r²SCAN run on Al at the Σ13 (431)[-111] symmetric tilt grain boundary in fcc Cu, substituting for Cu 2.4 Å from the boundary plane, one solute atom per 0.98 nm² (remark: this method missed its lab check) finished: dopant or impurity segregation energy, bulk Cu substitutional site as zero (negative if trapped) = -0.03 eV